tetragonal Ag2ZnSiTe4 [I-4] by vdW-DF-C09 → elastic constant C13 49.23 GPa, elastic constant C33 62.40 GPa, elastic constant C44 17.36 GPa, Hill-averaged Poisson ratio 0.387, polycrystalline longitudinal sound velocity 3.537 km s⁻¹, shear sound speed (polycrystalline) 1.518 km s⁻¹
Mg5BeNiS8 [Immm] by PBEsol+DMFT → max. long-lived d moment (PM state) 0.000 μB, largest instantaneous d-electron local moment 1.046 μB
trigonal Ta3TiC2Si2 [P3m1] by HSEsol → mean atomic volume 13.1 Å³ per atom
D022 vanadium trialuminide, strained +1.2% in shear between [100] and [001] by PET-OMAD-S (machine-learned potential) → total energy per atom referenced to zero strain 0.546 meV per atom, tangential stress 1.050 GPa
monoclinic NiTaNb2W4 [C2/m], -3% biaxial strain in (001), no Poisson relaxation by r2SCAN → average DOS within approximately ±0.2 eV of the Fermi level 0.714 states/eV per atom, total energy per atom referenced to zero strain 55.59 meV per atom, average of the two in-plane principal stresses (tension taken as positive) -19.54 GPa
trigonal Ga5Sb3N7As [P3m1] by r2SCAN → average DOS within approximately ±0.4 eV of the Fermi level 0.298 states/eV per atom
rhombohedral ScGe3O6H3 [R3m] by r2SCAN → lattice parameter along the a axis 11.32 angstrom, lattice parameter c 4.951 angstrom, ρ_calc 3.281 g/cm^3, mean NN distance 1.405 angstrom, shortest Sc–X distance (X in the first shell) 2.015 angstrom, maximum first-shell Sc–neighbour separation r_max 2.276 angstrom
tetragonal Ga2SiSe [I-42d], strained +4.5% in shear between [100] and [001] by MACE-MPA-0+D3(BJ) (machine-learned potential) → total energy per atom referenced to zero strain 4.056 meV per atom, tangential stress 1.268 GPa
monoclinic Ti8Si2C3N [Cm], strained +1.5% in shear between [001] and [010] by r2SCAN → mean NN distance 2.169 angstrom, shortest N–X distance (X in the first shell) 2.073 angstrom, maximum first-shell N–neighbour separation r_max 2.216 angstrom
C5H8BrIN2OTe [P-1] by SCAN0 → calculated energy gap 3.64 eV
trigonal ordered Ta0.5Nb0.5N [P-3m1], (11-20)-plane biaxial strain: +1.5% by optB88-vdW → average DOS within approximately ±0.2 eV of the Fermi level 0.257 states/eV per atom, total energy per atom referenced to zero strain 9.088 meV per atom, average of the two in-plane principal stresses (tension taken as positive) 9.006 GPa
triclinic Ti2FePtNi4Pd4 [P1] by PET-OMat-S (machine-learned potential) (remark: without LO-TO splitting) → ω_max(Γ) 256 cm^-1
monoclinic CaGa4O7 [C2/c], [010] axis strained uniaxially by +1.5% by DD-r²SCANH → calculated minimum direct energy gap 5.851 eV
α-B [R-3m], +1.6% uniaxial strain along [11-20] by HSE06 → calculated minimum direct energy gap 2.566 eV, harmonic mean of the directional hole effective masses 0.278 m₀, total energy per atom referenced to zero strain 2.402 meV per atom, uniaxial normal stress (compression negative) 6.672 GPa [measured: B (amorphous): smallest direct gap 1.38 eV (film, from spectral dependence of imaginary permittivity, optical constants); unstrained B (β-rhombohedral, R-3m): hole mass 1.8 m_e]
monoclinic HgScAlSe2Te2 [C2] by GW (G₀W₀@r²SCAN) → calculated energy gap 1.88 eV
triclinic C10H10Cl2ZnN6O2 [P-1], constrained to the C10H10Cl2HgN6O2 lattice by M11 → calculated energy gap 8.75 eV
tetragonal Ti2Nb3Ni5 [P4/mmm] by r²SCAN+rVV10 → E_f -0.21 eV/atom
tetragonal MnPd [P4/mmm], at 3 GPa by HSE06 (remark: not the ground state) → calculated energy gap 0.00 eV
C4H12Br4CuN2 [C2/c], at 12 GPa by SevenNet-0+D3(BJ) (machine-learned potential) (remark: doubtful: it relaxed to a cell whose proportions differ from the given one's by over 8%; without LO-TO splitting) → ω_max(Γ) 3158 cm^-1
tetragonal BaPt2B2 [I4/mmm] by MS-PBEl → average DOS within approximately ±0.2 eV of the Fermi level 0.247 states/eV per atom
Co2Pt5Ni3 [C2/m], -0.8% biaxial strain in the (001) plane by EAM (force field) → total energy per atom referenced to zero strain 1.344 meV per atom, average of the two in-plane principal stresses (tension taken as positive) -2.124 GPa
tetragonal Rb2LiAuH6 [I4/mmm], [100] axis strained uniaxially by +1% by PET-OMat-S (machine-learned potential) → mean atomic volume 16.7 Å³ per atom
rhombohedral CrGaF6 [R-3], constrained to the CrAlF6 lattice by r2SCAN → net spin moment 0.38 Bohr magnetons per atom
monoclinic Y3Co2Sn3 [C2/m], (001)-plane biaxial strain: -1.5% by PBEsol → average DOS within approximately ±0.2 eV of the Fermi level 0.666 states/eV per atom, total energy per atom referenced to zero strain 5.775 meV per atom, average of the two in-plane principal stresses (tension taken as positive) -2.835 GPa